MEAM (force field) run on NiPd in P3̄m1, #164, -1.5% uniaxial strain along [1-100] finished: energy relative to the unstrained cell = 1.923 meV/atom, uniaxial stress, positive in tension = -3.142 GPa
PBE run on ordered Mg₀.₂₅Zn₀.₇₅O in I4̄2m, #121, +1.5% biaxial strain in the (001) plane, other dimensions held (remark: doubtful) finished: static dielectric constant = 10
PBE run on orthorhombic perovskite LaInO₃, -0.75% uniaxial strain along [010] finished: hole mass (harmonic mean over directions) = 1.144 m_e, energy relative to the unstrained cell = 0.352 meV/atom, uniaxial stress, positive in tension = -0.898 GPa
PBE+U run on CaCr₂As₂O₁₀ in Fddd, #70 finished: lattice constant a = 7.446 Å, lattice constant b = 11.76 Å, lattice constant c = 16.77 Å